{"formula": "bare monoclinic HfO2(-111)", "case": "reaction AlCl3 → AlCl2* + Cl* (dissociative adsorption), 1.31 nm² cell", "xc": "rev-vdW-DF2//r2SCAN+rVV10", "remark": "r2SCAN+rVV10 missed its lab check on barriers; a higher saddle may lie on the way; the saddle covers only a later part of the step", "activation barrier (from the adsorbed state) [eV]": 0.47, "transition-state energy (relative to the separated reactants) [eV]": -2.76}
{"formula": "β-Si3N4(0001) terminated with 6.0 NH2 and 6.0 NH groups per nm²", "case": "reaction N-H* + Al(NMe2)3 → N-Al(NMe2)2* + HNMe2 (first ligand exchange), 1.50 nm² cell", "xc": "rev-vdW-DF2//r2SCAN+rVV10", "remark": "r2SCAN+rVV10 missed its lab check on barriers", "activation barrier (from the adsorbed state) [eV]": 0.53, "transition-state energy (relative to the separated reactants) [eV]": -0.69, "reverse barrier (from the adsorbed products) [eV]": 1.02}